Simulation summary

According to r2SCAN, the recoil ejection of Si(OH) from the surface of α-quartz SiO2(10-10) with 7.6 vicinal silanols per nm² (COM kick to Si(OH) along the outward normal, 3 Si-O bonds to slab, group's Si at depth 1.35 Å from topmost atom, A_cell = 1.31 nm², T = 0 K) has a mean length of its Si-O bonds to the surface (before the kick) of 1.62 Å, a Si-O bond length within the group (before the kick) of 1.62 Å, a O-H bond length within the group (before the kick) of 0.98 Å, a total Bader charge of the group (before the kick) of 2.42 e, a Bader charge of the kicked Si (before the kick) of 3.22 e and a mean Bader charge of the O bonded to it (before the kick) of -1.62 e.
At the r2SCAN level, the recoil ejection of Si from the surface of (10-10) surface of β-phase Si3N4, originally clean, then O-substituted (2 N replaced by 3 O, 6.0 per nm²) (Si knocked outward at 0° to the surface normal, starting 2.42 Å below the highest atom, 4 Si-O bonds to the substrate, 1.32 nm² supercell at 0 K) shows a mean length of its Si-O bonds to the surface (before the kick) of 1.62 Å, a Bader charge of the kicked Si (before the kick) of 3.24 e and a mean Bader charge of the O bonded to it (before the kick) of -1.63 e.